Computed values

We ran PET-OMat-S (machine-learned potential) on Zr3W2C5 (R-3m, rhombohedral) and found that its V/N is 11.9 A^3/atom.
When PbGe3Se2Te2 (Fmm2, orthorhombic) is calculated with GGA-PBEsol, the V/N is 26.8 A^3/atom.
When Cu5Rh2Ni (Pmmm, orthorhombic) is calculated with r²SCAN, the V/N is 12.1 A^3/atom.
We ran r2SCAN+rVV10 on MgSnSeTe (P63mc) and found that its V/N is 31.2 A^3/atom.